Formula; Space group; System; Functional; Remark; Result
SnGeBi4Te8; -; sheet; N12; -; ionization potential 4.63 eV
Ta2 W1 (10-10); No. 164; slab thickness = 7.9 Å; r²SCAN+SOC; -; specific surface energy 3.30 J/m²
Mn4 P2 Sc1; No. 136; -; PBEsol+DMFT; -; "largest persistent d-electron local moment in the paramagnet 0.503 μB; largest instantaneous d-shell magnetic moment 2.035 μB; quasiparticle mass enhancement 1/Z 1.604"
Pt3 Si1; No. 62; point defect Sb_Si, site fraction 1/8; DFT-HSE06; -; electronic DOS in a window of about ±0.4 eV centered on the Fermi energy 0.226 states/eV per atom
Br6 Cs2 Ge1 (110); No. 225; slab thickness = 7.5 Å; HSE03; -; calculated Eg 2.28 eV
ThRhSb; F-43m; P substituting for Sb, 1 in 8; DFT-PBEsol; -; ΔE_sub 0.37 eV
Au2 P1 Sr1 (100); No. 119; slab thickness = 8.7 Å; DFT-r2SCAN; doubtful: the gap is so narrow that the bands may be crossed or inverted; calculated Eg 0.14 eV
La2Rh2Pd; -; (100) film, about 9 Å thick (on the ordered crystal's own axes), with Lu for the outermost La; PBEsol+U; -; work function Φ 3.85 eV
MoGeO2; R-3m; (11-20) surface, 4.2 Å film; DFT-HSE06; doubtful; electronic DOS in a window of about ±0.2 eV centered on the Fermi energy 0.277 states/eV per atom
C1 Ge3 Sn2; No. 8; point defect Si_Ge (next to 1 Ge and 3 Sn), site fraction 1/18; DFT-r2SCAN; -; "lattice parameter a 13.08 angstrom; cell length b 3.948 angstrom; c-axis length 5.635 angstrom; average distance from the impurity site to the 4 nearest atoms 2.538 angstrom; relative variation of the volume per atom -0.315 %"
L12 VRh3 (311); -; slab thickness = 5.7 Å; DFT-r2SCAN; -; calculated Eg 0.00 eV
Cr1 W2 (001); No. 139; slab thickness = 13.7 Å; DFT-HSE06; -; electronic DOS in a window of about ±0.2 eV centered on the Fermi energy 0.625 states/eV per atom
ordered WS1.5Se0.5; No. 8; ultrathin sheet, N = 2 layers; DFT (LDA); doubtful; electron affinity (EA) 4.65 eV
Hf1 N4 Ti1 Zr2 (11-20); No. 156; slab thickness = 4.6 Å; MS1; -; work function Φ 3.61 eV
Au1 In4 Ti5 (110); No. 123; slab thickness = 8.3 Å; DFT (LDA); -; work function Φ 4.04 eV
Ca1 Ni1 Si2 (11-20); No. 194; slab thickness = 3.8 Å; DFT-HSE06; -; electronic DOS in a window of about ±0.2 eV centered on the Fermi energy 0.388 states/eV per atom
Ca1 Ga4 Ti2; No. 139; -; DFT-r2SCAN; -; V/N 17.7 Å³ per atom
Hf2 O8 Si1 Ti1; No. 119; point defect Sb_Ti, site fraction 1/4; DFT-HSE06; -; "calculated max. energy gap near EF 3.123 eV; calculated ε(lowest unoccupied) − ε(highest occupied) 1.579 eV; total spin magnetic moment of the cell 1 μB; highest spin magnetic moment among all atomic sites 0.335 μB"
Pd1 Pt8; No. 139; -; PET-MAD-S 1.6 (machine-learned potential); -; V/N 15.4 Å³ per atom
Cs2 I6 Sc1 Tl1; No. 148; point defect Se_I, site fraction 1/18; HLE17; doubtful: the moment doesn't fit the electron count, so bands are partly filled on this k-mesh; "total spin magnetic moment of the cell 1.109 μB; highest spin magnetic moment among all atomic sites 0.435 μB"
Ag1 Al2 Ti1; No. 119; point defect v_Al^{×} (site 2 of 2), supercell size: 36 atoms; DFT-r2SCAN; -; "average outward breathing displacement of the defect's nearest neighbours -0.033 angstrom; largest atomic shift in the host crystal 0.083 angstrom"
Nb1 S6 Sn2; No. 12; -; rVV10; -; ΔHf -0.67 eV atom⁻¹
Hf1 S4 V1; No. 164; -; HSEsol; -; highest spin magnetic moment among all atomic sites 1.242 μB
TiCoPtAl; R3m; -; PBEsol+DMFT; -; "largest persistent d-electron local moment in the paramagnet 1.156 μB; largest instantaneous d-shell magnetic moment 1.621 μB"
Ir1 Si2 Y2; -; thin film exposing the (100) face, ≈13-Å-thick layer with the outermost Y substituted by Lu, indices in the ordered crystal's lattice basis; DFT-HSE06; -; electronic DOS in a window of about ±0.2 eV centered on the Fermi energy 0.447 states/eV per atom
Cu1 Mn1 Si4 V10; No. 121; -; PET-OMat-S (machine-learned potential); -; bulk modulus 180 GPa
Co6 Fe1 Ga5 (010); No. 65; slab thickness = 6.0 Å; DFT-HSE06; -; calculated Eg 0.00 eV
Ir1 Ni2 Pd3; No. 38; -; PET-OMat-S (machine-learned potential); -; ΔHf 0.10 eV atom⁻¹
Ag3Cd2BiO6; C2/m; As substituting for O (site 2 of 2), 1 in 18; DFT (LDA); doubtful: the average over energy may be far from the value at the Fermi level itself, and can even change the other way; electronic DOS in a window of about ±0.4 eV centered on the Fermi energy 0.189 states/eV per atom
ordered FeSi0.75Ge0.25; No. 229; -; rMS-RPBEl; -; ΔHf -0.35 eV atom⁻¹
Ba3 Cu2 Rb2 S10 Sb2; No. 2; point defect Cl_S (next to 1 Sb), site fraction 1/20; DFT (LDA); doubtful: it includes the strain energy of another functional's geometry; ΔE_sub -0.98 eV
Ca1 In8 La2 Y1; No. 160; -; MACE-MPA-0 (machine-learned potential); -; ΔHf -0.41 eV atom⁻¹